tetragonal molybdenum monoboride, dilute O dopant on a B site
functional: r2SCAN
ΔH_soln (at solute saturation): 3.26 eV
solute-induced volume change: 2.8 Å³ per solute atom

Ti5Ge3 (#193), isolated Se impurity
functional: r2SCAN
remark: it replaces Ge
ΔH_soln (at solute saturation): 0.36 eV
solute-induced volume change: -0.9 Å³ per solute atom

fluorite-type cobalt disilicide (#225), isolated As impurity
functional: r2SCAN
remark: it replaces Si
ΔH_soln (at solute saturation): 0.63 eV
solute-induced volume change: 2.8 Å³ per solute atom

hexagonal palladium monotelluride, isolated Al impurity
functional: r2SCAN
remark: it replaces Te
ΔH_soln (at solute saturation): 0.70 eV
solute-induced volume change: -8.9 Å³ per solute atom

chromium gallium carbide (#194), isolated Cu impurity
functional: r2SCAN
remark: it replaces Ga
ΔH_soln (at solute saturation): 0.56 eV
solute-induced volume change: -0.1 Å³ per solute atom

HgTe (F-43m), dilute Ru solute
functional: r²SCAN+rVV10
remark: it replaces Hg
ΔH_soln (at solute saturation): 2.40 eV
solute-induced volume change: -18.1 Å³ per solute atom

L12 Pt3Ag, isolated Mn impurity
functional: r2SCAN
remark: it replaces Ag
ΔH_soln (at solute saturation): -0.03 eV
solute-induced volume change: -2.3 Å³ per solute atom
impurity moment μ_imp: 4.1 μ_B

TiVMn2 (#123), isolated Y impurity
functional: r2SCAN
remark: it replaces Ti
ΔH_soln (at solute saturation): 1.92 eV
solute-induced volume change: 38.6 Å³ per solute atom
impurity moment μ_imp: -0.2 μ_B

zirconium digermanide (#63), isolated Ca impurity
functional: r2SCAN
remark: it replaces Zr
ΔH_soln (at solute saturation): 0.67 eV
solute-induced volume change: 6.6 Å³ per solute atom

TiTaN2 (#123), isolated P impurity
functional: r2SCAN
remark: it replaces N
ΔH_soln (at solute saturation): 2.92 eV
solute-induced volume change: 10.7 Å³ per solute atom

Hf2C (#227), isolated Cu impurity
functional: r2SCAN
remark: it replaces C
ΔH_soln (at solute saturation): 3.20 eV
solute-induced volume change: 10.2 Å³ per solute atom

Co2FeAl (Fm-3m), dilute Zn solute
functional: r2SCAN
remark: it replaces Al
ΔH_soln (at solute saturation): 0.42 eV
solute-induced volume change: -0.4 Å³ per solute atom